MgLi2SiS2Se2 (Fmm2) was studied in PET-MAD-S 1.6 (machine-learned potential), where its ΔE vs. C2 order equals 4.883 meV per atom. ordered Hf0.5Zr0.5Ta0.5Nb0.5Sn (Ama2, #40) was studied in hybrid DFT (HSE06) (remark: doubtful: it includes the strain energy of another functional's geometry), where its ΔE vs. C2 order equals 0.636 meV per atom. ordered LiAlSe0.5S1.5 (P1, #1) (P1 ordered phase, 58% dissimilar pairs) was studied in optB88-vdW (remark: doubtful: it includes the strain energy of another functional's geometry), where its ΔE vs. C2 order equals 73.04 meV per atom. ordered Cd0.75Zn0.25Te0.5Se0.5 (Cm, #8) (P1 ordered phase, 50% dissimilar pairs) was studied in vdW-DF (remark: doubtful: it includes the strain energy of another functional's geometry), where its ΔE vs. C2 order equals 1.701 meV per atom. Within optB88-vdW, Cu2O6PbSr3 (P-1, #2) (P-1 ordered phase, 44% dissimilar pairs) (remark: doubtful: it includes the strain energy of another functional's geometry) is found to have a ΔE vs. C2 order of 2.293 meV per atom. ordered AgAlS0.5Te1.5 (Pc, #7) (P1 ordered phase, 42% dissimilar pairs) was studied in hybrid DFT (HSE06), where its ΔE vs. C2 order equals 7.006 meV per atom. Zn2SnPbAs2Sb2 (Fmm2) was studied in hybrid DFT (HSE06) (remark: doubtful: it includes the strain energy of another functional's geometry), where its ΔE vs. C2 order equals 2.391 meV per atom. B5P2AsSb2 (P1) (P1 order with 67% unlike pairs) was studied in LAK (remark: doubtful: it includes the strain energy of another functional's geometry), where its ΔE vs. C2 order equals 0.758 meV per atom. Within PBE0, AlKSSe (P-1, #2) (P-1 ordered phase, 71% dissimilar pairs) (remark: doubtful: it includes the strain energy of another functional's geometry) is found to have a ΔE vs. C2 order of -0.959 meV per atom. Within SCAN, HfSi3Ti2 (C2/c, #15) (remark: doubtful: it includes the strain energy of another functional's geometry) is found to have a ΔE vs. C2 order of 0.223 meV per atom. Within DFT (PBEsol), N2ScY (R-3m, #166) is found to have a ΔE vs. C2 order of -8.614 meV per atom. Ag2GeHgSe2Te2 (P1, #1) (P1 ordered phase, 67% dissimilar pairs) was studied in ωB97X (remark: doubtful: it includes the strain energy of another functional's geometry), where its ΔE vs. C2 order equals -10.71 meV per atom.